First-principles data

Fe₂AlSi (space group No. 123) by HSE06 -> elastic stiffness coefficient c13 128.0 GPa, elastic stiffness coefficient c33 444.4 GPa, elastic stiffness coefficient c44 154.0 GPa, VRH Poisson's ratio 0.227, polycrystalline longitudinal sound velocity 8.329 km/s, vt (polycrystal) 4.953 km/s
Hf₂BSe (space group No. 160) by PBEsol -> elastic stiffness coefficient c13 84.48 GPa, elastic stiffness coefficient c33 290.1 GPa, elastic stiffness coefficient c44 119.8 GPa, orientationally averaged unscreened plasma frequency 3.669 eV, unscreened plasma energy in the basal plane 4.175 eV, free-carrier plasma energy in the c direction 2.348 eV
AlB₂N₂P (space group No. 119) by vdW-DF2 -> elastic stiffness coefficient c13 104.8 GPa, elastic stiffness coefficient c33 378.2 GPa, elastic stiffness coefficient c44 83.65 GPa, VRH Poisson's ratio 0.239, estimated Vickers hardness (empirical correlation) 18.02 GPa, polycrystalline longitudinal sound velocity 10.71 km/s
Ta₃In (space group No. 123) by PBEsol -> elastic stiffness coefficient c13 127.5 GPa, elastic stiffness coefficient c33 217.0 GPa, elastic stiffness coefficient c44 103.6 GPa, VRH Poisson's ratio 0.296, polycrystalline longitudinal sound velocity 4.319 km/s, vt (polycrystal) 2.323 km/s
CaAlAsO (space group No. 186) by PBEsol -> elastic stiffness coefficient c13 41.27 GPa, elastic stiffness coefficient c33 108.5 GPa, elastic stiffness coefficient c44 41.39 GPa, VRH Poisson's ratio 0.252, polycrystalline longitudinal sound velocity 6.010 km/s, vt (polycrystal) 3.463 km/s
YTeF (space group No. 186) by PBEsol -> elastic stiffness coefficient c13 34.54 GPa, elastic stiffness coefficient c33 136.7 GPa, elastic stiffness coefficient c44 11.12 GPa, VRH Poisson's ratio 0.348, polycrystalline longitudinal sound velocity 4.014 km/s, vt (polycrystal) 1.936 km/s
Ca2PBr (space group R-3m) by PBEsol -> elastic stiffness coefficient c13 21.42 GPa, elastic stiffness coefficient c33 57.78 GPa, elastic stiffness coefficient c44 21.00 GPa, VRH Poisson's ratio 0.243, polycrystalline longitudinal sound velocity 4.799 km/s, vt (polycrystal) 2.795 km/s
V2Al (space group I4/mmm) by PBEsol -> elastic stiffness coefficient c13 102.0 GPa, elastic stiffness coefficient c33 245.9 GPa, elastic stiffness coefficient c44 123.3 GPa, VRH Poisson's ratio 0.246, polycrystalline longitudinal sound velocity 7.488 km/s, vt (polycrystal) 4.346 km/s
Au₃Zn (space group No. 187) by optB88-vdW -> elastic stiffness coefficient c13 124.8 GPa, elastic stiffness coefficient c33 228.5 GPa, elastic stiffness coefficient c44 42.02 GPa, VRH Poisson's ratio 0.397, polycrystalline longitudinal sound velocity 3.535 km/s, vt (polycrystal) 1.462 km/s
SnBiTe₃ (space group No. 148) by HSE06+D3(BJ) -> elastic stiffness coefficient c13 19.60 GPa, elastic stiffness coefficient c33 43.11 GPa, elastic stiffness coefficient c44 20.27 GPa, VRH Poisson's ratio 0.257
Ba₃TiSe₅ (space group No. 140) by PBEsol -> elastic stiffness coefficient c13 30.32 GPa, elastic stiffness coefficient c33 67.38 GPa, elastic stiffness coefficient c44 29.04 GPa, VRH Poisson's ratio 0.258, polycrystalline longitudinal sound velocity 3.537 km/s, vt (polycrystal) 2.020 km/s
Ti2Au (space group I4/mmm) by AM05 -> elastic stiffness coefficient c13 139.8 GPa, elastic stiffness coefficient c33 175.1 GPa, elastic stiffness coefficient c44 100.5 GPa, VRH Poisson's ratio 0.335, polycrystalline longitudinal sound velocity 4.741 km/s, vt (polycrystal) 2.360 km/s
KCdP (space group No. 194) by PBEsol -> elastic stiffness coefficient c13 10.86 GPa, elastic stiffness coefficient c33 32.45 GPa, elastic stiffness coefficient c44 14.97 GPa, VRH Poisson's ratio 0.231, polycrystalline longitudinal sound velocity 4.097 km/s, vt (polycrystal) 2.424 km/s
CdPb₂Se₃ (space group No. 164) by PBEsol -> elastic stiffness coefficient c13 46.84 GPa, elastic stiffness coefficient c33 82.17 GPa, elastic stiffness coefficient c44 30.51 GPa, VRH Poisson's ratio 0.324, polycrystalline longitudinal sound velocity 3.356 km/s, vt (polycrystal) 1.713 km/s
Sr₂MnO₂F₂ (space group No. 139) by PBEsol (remark: not the ground state) -> elastic stiffness coefficient c13 62.61 GPa, elastic stiffness coefficient c33 143.7 GPa, elastic stiffness coefficient c44 47.12 GPa, VRH Poisson's ratio 0.263, polycrystalline longitudinal sound velocity 5.885 km/s, vt (polycrystal) 3.336 km/s
SrHfP₂O₈ (space group No. 147) by HSE06 -> elastic stiffness coefficient c13 30.41 GPa, elastic stiffness coefficient c33 83.99 GPa, elastic stiffness coefficient c44 45.04 GPa, VRH Poisson's ratio 0.250, polycrystalline longitudinal sound velocity 5.195 km/s, vt (polycrystal) 3.000 km/s
NbNi8 (space group I4/mmm) by PBEsol -> elastic stiffness coefficient c13 194.1 GPa, elastic stiffness coefficient c33 307.4 GPa, elastic stiffness coefficient c44 133.3 GPa, largest on-site spin moment 0.150 μ_B, VRH Poisson's ratio 0.321, polycrystalline longitudinal sound velocity 6.156 km/s
ordered Sc₀.₅In₀.₅N (space group No. 129) by PBEsol -> elastic stiffness coefficient c13 131.0 GPa, elastic stiffness coefficient c33 317.7 GPa, elastic stiffness coefficient c44 135.4 GPa, VRH Poisson's ratio 0.240, polycrystalline longitudinal sound velocity 7.373 km/s, vt (polycrystal) 4.312 km/s
BeAg₂Br₄ (space group No. 121) by GFN1-xTB (tight binding) -> elastic stiffness coefficient c13 18.60 GPa, elastic stiffness coefficient c33 30.13 GPa, elastic stiffness coefficient c44 5.94 GPa, VRH Poisson's ratio 0.392, polycrystalline longitudinal sound velocity 2.370 km/s, vt (polycrystal) 1.000 km/s
ZnInAlTe4 (space group I-4) by optB88-vdW -> elastic stiffness coefficient c13 24.72 GPa, elastic stiffness coefficient c33 45.89 GPa, elastic stiffness coefficient c44 26.07 GPa, VRH Poisson's ratio 0.253, polycrystalline longitudinal sound velocity 3.200 km/s, vt (polycrystal) 1.839 km/s
Ta₃Au (space group No. 123) by PBEsol -> elastic stiffness coefficient c13 179.4 GPa, elastic stiffness coefficient c33 259.2 GPa, elastic stiffness coefficient c44 78.79 GPa, VRH Poisson's ratio 0.367, polycrystalline longitudinal sound velocity 4.097 km/s, vt (polycrystal) 1.877 km/s
LaScO3 (space group P-6m2) by PBEsol -> elastic stiffness coefficient c13 51.23 GPa, elastic stiffness coefficient c33 343.2 GPa, elastic stiffness coefficient c44 23.23 GPa, VRH Poisson's ratio 0.356, polycrystalline longitudinal sound velocity 6.269 km/s, vt (polycrystal) 2.965 km/s
LuRhH₆ (space group No. 166) by r²SCAN -> elastic stiffness coefficient c13 48.24 GPa, elastic stiffness coefficient c33 153.3 GPa, elastic stiffness coefficient c44 33.07 GPa, VRH Poisson's ratio 0.269, polycrystalline longitudinal sound velocity 4.457 km/s, vt (polycrystal) 2.506 km/s
GaRhF₆ (space group No. 148) by HSE06 -> elastic stiffness coefficient c13 39.24 GPa, elastic stiffness coefficient c33 119.4 GPa, elastic stiffness coefficient c44 66.77 GPa, VRH Poisson's ratio 0.134, polycrystalline longitudinal sound velocity 4.509 km/s, vt (polycrystal) 2.931 km/s